- orthorhombic Zr2HfBa3O9 (Amm2), using the Ba3HfTi2O9 cell parameters: DFT (LDA) (remark: doubtful) hole conductivity effective mass (directional harmonic mean) 1.136 m_e
- CsLuS2O8 (C2/m): DFT (PBE) (remark: doubtful) hole conductivity effective mass (directional harmonic mean) 3.572 m_e
- orthorhombic NbBiSr2O6 (Pmm2): DFT (PBEsol) (remark: doubtful) hole conductivity effective mass (directional harmonic mean) 1.148 m_e
- GaGeTe (gallium germanium telluride), two-dimensional crystal: DFT (PBE) hole conductivity effective mass (directional harmonic mean) 1.388 m_e, average in-plane Young's modulus of the sheet 90.01 N/m
- Ge4STe3 (Pm), +1% uniaxial strain along [001]: rev-vdW-DF2 (remark: doubtful: the gap is so narrow that the bands may be inverted) hole conductivity effective mass (directional harmonic mean) 0.111 m_e
- Hf4SSe7 (Cm), +1.2% biaxial strain in the (100) plane: PBE+D3(BJ) hole conductivity effective mass (directional harmonic mean) 0.426 m_e, strain energy per atom 2.459 meV/atom, ⟨σ∥⟩ (tension positive) 1.642 GPa
- tetragonal ScNbO4 (scandium niobate) (P-4m2), under 8 GPa: DFT (PBEsol) hole conductivity effective mass (directional harmonic mean) 1.208 m_e
- monoclinic AlSc2YN4 (Cm): DFT (r2SCAN) hole conductivity effective mass (directional harmonic mean) 0.506 m_e
- Ba2TiSnO6 (P4/mmm), +2.4% uniaxial strain along [001]: DFT (r2SCAN) (remark: doubtful) hole conductivity effective mass (directional harmonic mean) 1.162 m_e
- monoclinic SnTl2GeCl6 (Pm): DFT (PBEsol) (remark: doubtful) hole conductivity effective mass (directional harmonic mean) 0.892 m_e
- ZnAl2O4 spinel (Fd-3m): DFT (PBE) (remark: doubtful) hole conductivity effective mass (directional harmonic mean) 0.879 m_e
- tetragonal CdBaSbF (P4/nmm): DFT (r2SCAN) hole conductivity effective mass (directional harmonic mean) 0.354 m_e
- 21R-silicon carbide (R3m), (0001) biaxial strain, ε = -1.6%: vdW-DF-C09 hole conductivity effective mass (directional harmonic mean) 0.740 m_e [measured: unstrained SiC (phase not stated): hole mass 1 m_e]
- SnTiO3 (Amm2): DFT (PBEsol) hole conductivity effective mass (directional harmonic mean) 0.435 m_e
- monoclinic AlGaCu2O4 (P2/m), under 10 GPa: DFT (r2SCAN) (remark: doubtful) hole conductivity effective mass (directional harmonic mean) 1.028 m_e
- monoclinic Zn6S2SeTe3 (Cm): DFT (LDA) hole conductivity effective mass (directional harmonic mean) 0.264 m_e
- rhombohedral Ag7NaO4 (R-3m): DFT (r2SCAN) hole conductivity effective mass (directional harmonic mean) 0.625 m_e
- SD-Li2PNO2, (010) biaxial strain, ε = +3%: DFT (PBEsol) (remark: doubtful) hole conductivity effective mass (directional harmonic mean) 5.809 m_e
- ZnV2O6 (C2), +2.25% biaxial strain in the (001) plane: DFT (r2SCAN) hole conductivity effective mass (directional harmonic mean) 2.279 m_e
- trigonal SnHfS4 (P3m1), (0001) biaxial strain, ε = +1%: DFT (PBE) hole conductivity effective mass (directional harmonic mean) 0.801 m_e
- hexagonal ordered W0.5Mo0.5Te2 (P-6m2): optB88-vdW (remark: doubtful) hole conductivity effective mass (directional harmonic mean) 1.267 m_e
- rhombohedral ZnMg6Se7 (R-3m): DFT (PBE) hole conductivity effective mass (directional harmonic mean) 0.618 m_e
- titanium dioxide-B, under uniaxial strain of +1.5% in the [010] direction, other dimensions fixed: GFN1-xTB (tight binding) (remark: doubtful) hole conductivity effective mass (directional harmonic mean) 4.721 m_e [measured: unstrained TiO2 (anatase, I41/amd): hole mass 0.8 m_e (298 K)]
- orthorhombic TiZrSn2O6 (Amm2): RPBE (remark: doubtful) hole conductivity effective mass (directional harmonic mean) 0.637 m_e